Computed values

Within r2SCAN+rVV10, Rb$_2$Pb$_2$O$_3$ (R32) is found to have a ρ of 6.31 g/cc, an energy above the lowest-energy combination of other phases of 29 meV per atom and an atomisation energy per atom of 3.74 eV/atom.
PbOs2O6 (R32) was studied in r2SCAN, where its ρ equals 9.90 g/cc, its energy above the lowest-energy combination of other phases equals 130 meV per atom and its atomisation energy per atom equals 5.07 eV/atom.
LiBa$_3$Bi$_2$ (I4/mmm) was studied in PBE, where its ρ equals 5.92 g/cc, its energy above the lowest-energy combination of other phases equals 19 meV per atom, its atomisation energy per atom equals 2.88 eV/atom and its N(E$_F$) equals 0.34 per eV per atom.
SrLaFe$_2$O$_6$ (R$\bar{3}$) was studied in r2SCAN+U, where its ρ equals 6.12 g/cc, its energy above the lowest-energy combination of other phases equals -2 meV per atom and its N(E$_F$) equals 0.02 per eV per atom.
Within r2SCAN+U, CsFe$_2$AuO$_5$ (Cmme) is found to have a ρ of 5.92 g/cc and an energy above the lowest-energy combination of other phases of 154 meV per atom.
Experimentally, CoCl2 (R-3m) has a cohesive energy of 3.47 eV per atom. Experimentally, CoCl2 (hexagonal, R-3m) has a density of 3.356 g/cm³ (298 K). CoCl2 (Fd-3m) was studied in r2SCAN+rVV10, where its ρ equals 3.52 g/cc, its energy above the lowest-energy combination of other phases equals 16 meV per atom and its atomisation energy per atom equals 3.60 eV/atom.
Na$_5$AuBi$_2$ (C2/m) was studied in r2SCAN, where its ρ equals 4.99 g/cc, its energy above the lowest-energy combination of other phases equals 11 meV per atom and its atomisation energy per atom equals 2.14 eV/atom.
In the lab, Cu2Te (hexagonal, P6/mmm) shows a density of 7.34 g/cm³. In the lab, Cu2Te (phase not stated) shows a cohesive energy of 3.18 eV per atom (heats of formation). Within r2SCAN, Cu2Te (P-3m1) is found to have a ρ of 7.19 g/cc, an atomisation energy per atom of 3.40 eV/atom and a N(E$_F$) of 0.129 per eV per atom.
BaPd$_2$As$_2$ (I4/mmm) was studied in r2SCAN, where its ρ equals 7.82 g/cc, its energy above the lowest-energy combination of other phases equals -15 meV per atom, its atomisation energy per atom equals 4.05 eV/atom and its N(E$_F$) equals 0.39 per eV per atom.
Within r2SCAN, Mn$_2$Co$_4$BeZn (P4/mmm) is found to have a ρ of 7.97 g/cc, an atomisation energy per atom of 3.83 eV/atom and a N(E$_F$) of 0.93 per eV per atom.
Within r2SCAN, Cs$_2$AgPdCl$_5$ (P4/mmm) is found to have a ρ of 4.04 g/cc, an energy above the lowest-energy combination of other phases of -13 meV per atom and an atomisation energy per atom of 3.09 eV/atom.
In experiments on InSe (phase not stated), the density is 5.55 g/cm³. InSe (C2/m) was studied in vdW-DF3-opt2, where its ρ equals 5.10 g/cc and its energy above the lowest-energy combination of other phases equals 42 meV per atom.